Computed values

RuCuAl4 [I422], (100) facet, 11.9 Å film by LDA => work function 4.19 eV
ZnSb2O6 [P42/mnm], (001) surface, 14.0 Å film by PBEsol => surface energy 2.10 J/m²
NbMoS3 [P21/m] by LAK (remark: doubtful: it includes the strain energy of another functional's geometry) => formation energy -1.05 eV per atom
fluorite-type Al2Cu [Fm-3m], (110) facet, 12.3 Å film by PBE => surface energy 1.24 J/m²
WMo [Cmme] by PBEsol => formation energy 0.00 eV per atom
zincblende CdS [F-43m], N_S, 1 in 16 by PBEsol (remark: doubtful) => substitution energy 3.32 eV
AsI3 [R-3] by r2SCAN+D3(BJ) => elastic constant C44 6.93 GPa, Poisson's ratio (Hill average) 0.084
MgSnGe2O4, sheet by MACE-MPA-0 (machine-learned potential) => formation energy -1.51 eV per atom